Compound & Case & Functional & Mean d_Ga-As to the surface prior to the kick [Å] & Bader charge on the kicked Ga atom before the kick [e] & pre-recoil average Bader net charge of the arsenic atoms bonded to it [e] \\
\hline
clean (110) surface of In$_{0.5}$Ga$_{0.5}$As & recoil ejection of Ga from the surface, T = 0 K, cell area A = 1.46 nm², outward recoil ⊥ surface, Ga bound to 3 substrate As atoms, height −0.84 Å relative to the topmost atom & r2SCAN meta-GGA & 2.43 & 0.64 & -0.67 \\